Formula; Symmetry; System; Theory; Remark; Result
epsilon-Fe2N; -; Pt as a dilute alloying solute; r2SCAN meta-GGA; it replaces Fe; "ΔH_soln (at solute saturation) 2.06 eV; change in volume on solute incorporation 7.9 Å³ per solute atom"
D03 Fe3Co; Fm-3m; dilute Al solute; r2SCAN meta-GGA; it replaces Co; "ΔH_soln (at solute saturation) 0.03 eV; change in volume on solute incorporation 2.1 Å³ per solute atom; solute magnetic moment -0.2 μB"
beta1-Cu3Al; Fm-3m; dilute Ba solute; r2SCAN meta-GGA; it replaces Al; "ΔH_soln (at solute saturation) 4.66 eV; change in volume on solute incorporation 24.6 Å³ per solute atom"
FeB-type HfSi; Pnma; dilute As solute; r2SCAN meta-GGA; it replaces Si; "ΔH_soln (at solute saturation) 1.03 eV; change in volume on solute incorporation 2.2 Å³ per solute atom"
Se1 Zr3; #62; Si as a dilute alloying solute; r2SCAN meta-GGA; it replaces Se; "ΔH_soln (at solute saturation) 0.14 eV; change in volume on solute incorporation 0.4 Å³ per solute atom"
Ag4 Sb2 Sr1; #166; Co as a dilute alloying solute; r2SCAN meta-GGA; it replaces Ag; "ΔH_soln (at solute saturation) 1.50 eV; change in volume on solute incorporation -6.9 Å³ per solute atom; solute magnetic moment 1.8 μB"
Ce3 In1; #221; Nb as a dilute alloying solute; r2SCAN meta-GGA; it replaces Ce; "ΔH_soln (at solute saturation) 1.09 eV; change in volume on solute incorporation -32.3 Å³ per solute atom; solute magnetic moment -1.2 μB"
NbCoAs; Pnma; dilute Ni solute; r2SCAN meta-GGA; it replaces Co; "ΔH_soln (at solute saturation) 0.04 eV; change in volume on solute incorporation 0.7 Å³ per solute atom; solute magnetic moment 0.2 μB"
ZrPdCuSi2; I-4m2; dilute As solute; r2SCAN meta-GGA; it replaces Si; "ΔH_soln (at solute saturation) 0.92 eV; change in volume on solute incorporation 3.3 Å³ per solute atom"
C1 N7 Ti8; #225; dilute Hf substituting for Ti; r2SCAN meta-GGA; -; "ΔH_soln (at solute saturation) 0.32 eV; change in volume on solute incorporation 5.0 Å³ per solute atom"
anti-ThCr2Si2-type La2BiO2; -; Cu as a dilute alloying solute; r2SCAN meta-GGA; it replaces Bi; "ΔH_soln (at solute saturation) 0.65 eV; change in volume on solute incorporation -4.1 Å³ per solute atom"
ScNbB4; Immm; dilute O solute on B's site; r2SCAN meta-GGA; -; "ΔH_soln (at solute saturation) 5.88 eV; change in volume on solute incorporation 5.5 Å³ per solute atom"
Nb3 Te4; #176; Rh as a dilute alloying solute; r2SCAN+rVV10; it replaces Nb; "ΔH_soln (at solute saturation) 0.88 eV; change in volume on solute incorporation -1.1 Å³ per solute atom"
C3 N1 Ta4; #221; S as a dilute alloying solute; r2SCAN meta-GGA; it replaces N; "ΔH_soln (at solute saturation) 2.28 eV; change in volume on solute incorporation 11.5 Å³ per solute atom"
B2 Ni1 Ta1; #62; Si as a dilute alloying solute; r2SCAN meta-GGA; it replaces B; "ΔH_soln (at solute saturation) 1.70 eV; change in volume on solute incorporation 8.1 Å³ per solute atom"
Y3NiIr2In3; P-62m; dilute Ca solute; r2SCAN meta-GGA; it replaces Y; "ΔH_soln (at solute saturation) 0.50 eV; change in volume on solute incorporation 1.0 Å³ per solute atom"